Within r²SCAN shifted to the HSE06 gap, LuBiO3 (C2/c, no. 15) is found to have a long-wavelength refractive index of 2.14, a high-frequency dielectric constant of 4.59, a refractive index at 589 nm of 2.20, a zero-frequency electronic birefringence Δn(0) of 0.051, a birefringence at 589 nm of 0.061 and an Abbe number (ν_d) of 26.
Within r²SCAN+rVV10, MnVTe3 (P21/m, no. 11) is found to have a saturation magnetic polarisation J_s of 0.55 T and a spin polarisation P(E_F) of 93 %.